DFT results

Compound & Space group & experimental value & Method & Result \\
\hline
LiZnPS4 & I-4 & - & PBE & density 2.50 g/cm³; energy above competing phases -9 meV/atom; cohesive energy 3.31 eV/atom \\
HBO2 & P212121 & HBO2 (phase not stated): formation enthalpy = -794.25 kJ/mol (298.15 K) & r2SCAN & formation energy -1.97 eV/atom \\
BaO & P4/nmm & BaO (Fm-3m): formation enthalpy = -2.89 eV/atom (298 K) & r2SCAN & formation energy -2.65 eV/atom \\
Cs3NiO4 & I-42m & - & r2SCAN+U & volume 24.0 Å³/atom \\
S2O4Cl2 & P1 & - & rev-vdW-DF2 & net magnetic moment 0.00 μB/atom \\
VMnRh2 & Fm-3m & - & r2SCAN & largest atomic moment 3.87 μB; magnetisation 1.23 T; size of the spin polarisation at Fermi level 67 % \\
Y3Bi5Se5S7 & Pm & - & r2SCAN+rVV10 & volume 24.9 Å³/atom \\
Ba3Lu2O5Cl2 & I4/mmm & - & HSE06 & calculated least direct gap 5.13 eV \\